First-principles data

Compound, Symmetry, System, Theory, Remark, Result
a-Si3N4 with 4.3 NH2 sites/nm² and 4.3 NH sites/nm², -, "band of the antisymmetric N-H stretch of hydrogen-bonded NH2 bonded to Si (one mode per cell) at the reacting site after the step N-H* + Hf(NMe2)4 → N-Hf(NMe2)3* + HNMe2, 1.2 nm² cell", PBEsol, "such values missed their lab check in r2SCAN+rVV10; one small patch, and a learned potential made the glass; the product may have lower forms", harmonic frequency 3546 cm^-1
bare Ru(0001), -, "band of the symmetric Ru-Si stretch of Si bonded to three Ru (one mode per cell) at the reacting site after the step SiH2* → SiH* + H* (earlier: SiH4 dissociates at its bond to H, then the fragment gives H to the face), 1.0 nm² cell", PBEsol, "such values missed their lab check in r2SCAN+rVV10; one H had left the Si atom beforehand, which the equation doesn't show; the product may have lower forms", harmonic frequency 376 cm^-1
α-cristobalite SiO2(101) with 4.9 single silanols per nm², -, "band of the O-H stretch of weakly hydrogen-bonded OH bonded to Si (one mode per cell) at the reacting site after the step Hf-O-H* + SiMe3(NMe2) → Hf-O-SiMe3* + HNMe2 (earlier: HfCl4 binds at O-H and loses Cl as HCl, then H2O replaces the grafted group's Cl with OH, releasing HCl (three times)), 1.6 nm² cell", PBEsol, such values missed their lab check in r2SCAN+rVV10; another conformer than in r2SCAN+rVV10; the product may have lower forms, harmonic frequency 3475 cm^-1
cubic In2O3, -, "Si_In-Ti_In, charge +2, C1 symmetry, local vibrational mode: the 2nd highest of 5 found about its light atoms, mainly a stretch of O-Si", HSE06 at r2SCAN's lattice, "its lab check passed, but had no case like this", harmonic vibrational frequency 786 cm^-1
bare (110)-oriented Mo, -, "band of the Al-C stretch of CH3 bonded to Al and Mo (mixed with the Mo-C stretch of CH3 bonded to Al and Mo; one mode per cell) at the reacting site after the step AlMe3 → AlMe2* + Me*, 1.1 nm² cell", PBEsol, such values missed their lab check in r2SCAN+rVV10; the product may have lower forms, harmonic frequency 454 cm^-1
hydroxylated (-111)-oriented monoclinic HfO2 surface with 2.3 × 10¹⁴ terminal and 2.3 × 10¹⁴ bridging OH per cm², -, "band of the Hf-O stretch of O bonded to Hf and Mo (mixed with the skeletal bend at Mo bonded to four F and three O; symmetric Mo-F stretch of F bonded to Hf and Mo; one mode per cell) at the reacting site after the step O-MoF5* + H2O → O-MoF4(OH)* + HF (earlier: MoF6 binds at O-H and loses F as HF), 1.3 nm² cell", PBEsol, "such values missed their lab check in r2SCAN+rVV10; other bonds also changed, which the equation doesn't show; the product may have lower forms; less sure, as it couples to atoms that were held", harmonic frequency 389 cm^-1
4H-SiC, P63mc, "Cl on C's site next to P on Si's site, 4H polytype, charge +2, Cs symmetry, local vibrational mode: the highest of 3, mostly of atoms other than the defect's P, in a phonon gap", r2SCAN, "its lab check passed, but had no case like this", harmonic vibrational frequency 702 cm^-1; harmonic vibrational frequency with carbon-13 substituted for carbon-12 at a neighbouring site 1.80 Å from the defect's phosphorus atom 683 cm^-1
"dimerized Si(100) slab (2×1 reconstruction, one terminal H per dimer atom)", -, "band of the symmetric C-H stretch of CH2 bonded to C and N (3 modes per cell) at the reacting site after the step Si-H* + Hf(NEt2)4 → Si-Hf(NEt2)3* + HNEt2, 1.2 nm² cell", r2SCAN+rVV10, the product may have lower forms, intensity-weighted centroid of the harmonic frequencies 2930 cm^-1; anharmonic wavenumber estimated from a Morse potential 2792 cm^-1; harmonic vibrational frequency upon H-to-D isotopic substitution 2130 cm^-1
cubic GaP, -, "N_P-H_i, charge +1, C3v symmetry, local vibrational mode: the highest of 4, mainly a stretch of N-H", RPBE at r2SCAN's lattice, -, harmonic wavenumber for a supercell of 64 lattice sites with single-k-point sampling 3295 cm^-1
wurtzite GaN, P63mc, "Si_Ga-v_Ga, charge 0, C1 symmetry, local vibrational mode: the 7th highest of 7, in a phonon gap", r2SCAN, "its lab check passed, but had no case like this; the ground state's spin is unsure", harmonic vibrational frequency 407 cm^-1; harmonic LVM frequency ω with ³⁰Si instead of ²⁸Si as the defect Si atom 402 cm^-1
amorphous InGaZnO4 with 6.9 OH per nm², -, "band of the O-C stretch of CH bonded to two C and O (mixed with the C-C stretch of CH3 bonded to C; one mode per cell) at the reacting site before the step O-AlMe(OiPr)* + H2O → O-Al(OH)(OiPr)* + CH4 (earlier: AlMe2(OiPr) monomer binds at O-H and loses Me as CH4), 1.2 nm² cell", rev-vdW-DF2, "such values missed their lab check in r2SCAN+rVV10; one small patch, and a learned potential made the glass", harmonic frequency 925 cm^-1
2H-MoS2, P63/mmc, "Cl_S-H_i, 2H polytype, at the measured lattice, charge -1, Cs symmetry, local vibrational mode: the highest of 4, mainly a stretch of Mo-H", PBEsol, -, harmonic wavenumber for a supercell of 72 lattice sites with single-k-point sampling 1275 cm^-1